crystal; space group; system; functional; remark; result
HfZrO4; Pc; N on O's site next to N on O's site, an ordered alloy, in its lowest form at each charge; DD-r²SCAN; "the spin is unsure; a doubtful electronic state; not checked against measurements"; "lowest principal value of the defect elastic dipole, q = +2, Fermi energy at the valence-band maximum (expansion positive) 5.5 eV; middle principal elastic dipole moment at charge +2, Fermi level at VBM (sign convention: positive expands the crystal) 8.8 eV; largest principal value of the elastic dipole tensor in charge state +2 with the Fermi level at the VBM (positive for lattice expansion) 16.5 eV"
rhombohedral LaAlO3; R-3c; Mg on Al's site next to Sr on La's site, in its lowest form at each charge; hybrid DFT (HSE06); "rough, as the host's stress is far from linear; the pair may not be bound; not checked against measurements"; "lowest principal value of the defect elastic dipole, q = -2, Fermi energy at the valence-band maximum (expansion positive) 9.0 eV; middle principal elastic dipole moment at charge -2, Fermi level at VBM (sign convention: positive expands the crystal) 10.8 eV; largest principal value of the elastic dipole tensor in charge state -2 with the Fermi level at the VBM (positive for lattice expansion) 11.5 eV"